Computed values

Compound & Space group & Functional & Remark & Result & expt. \\
\hline
zirconium aluminum carbide (Zr3Al4C6) & R-3m & DFT-r2SCAN & - & phonon cutoff frequency 812 cm⁻¹; phonon band centre 425 cm⁻¹; ΘD from the first moment of the phonon DOS 815 K; largest phonon band gap 15 cm⁻¹; zero-point energy correction 79.0 meV per atom; specific heat cv at 298 K 0.502 J/g·K & - \\
TlSb(AsO4)2 & P-3 & DFT-r2SCAN & - & phonon cutoff frequency 969 cm⁻¹; frequency of the highest longitudinal optical (LO) mode at the Γ point 967 cm⁻¹ & - \\
niobium phosphide (NbP) & I4_1md & DFT-r2SCAN & may be too low, without LO-TO splitting & phonon cutoff frequency 414 cm⁻¹ & - \\
chalcopyrite CuInS2 & I-42d & DFT-r2SCAN & - & phonon cutoff frequency 339 cm⁻¹; frequency of the highest longitudinal optical (LO) mode at the Γ point 339 cm⁻¹; phonon band centre 190 cm⁻¹; ΘD from the first moment of the phonon DOS 364 K; largest phonon band gap 77 cm⁻¹; zero-point energy correction 35.3 meV per atom & Debye temperature 273 K (T -> 0 K) \\
Cs2Al2As2O7 & Imm2 & DFT-r2SCAN & - & phonon cutoff frequency 965 cm⁻¹; frequency of the highest longitudinal optical (LO) mode at the Γ point 965 cm⁻¹; phonon band centre 360 cm⁻¹; ΘD from the first moment of the phonon DOS 691 K; largest phonon band gap 52 cm⁻¹; zero-point energy correction 67.0 meV per atom & - \\
Cu3GeF8 & C222 & DFT-r2SCAN & has imaginary modes; may be too low, without LO-TO splitting & phonon cutoff frequency 622 cm⁻¹ & - \\
Sr5Si2P6 & Pbam & r²SCAN+rVV10 & - & phonon cutoff frequency 463 cm⁻¹; frequency of the highest longitudinal optical (LO) mode at the Γ point 463 cm⁻¹; phonon band centre 204 cm⁻¹; ΘD from the first moment of the phonon DOS 391 K; largest phonon band gap 28 cm⁻¹; zero-point energy correction 37.9 meV per atom & - \\
LaOI & P4/nmm & r²SCAN+rVV10 & - & phonon cutoff frequency 523 cm⁻¹; frequency of the highest longitudinal optical (LO) mode at the Γ point 523 cm⁻¹; phonon band centre 193 cm⁻¹; ΘD from the first moment of the phonon DOS 370 K; largest phonon band gap 69 cm⁻¹; zero-point energy correction 35.9 meV per atom & - \\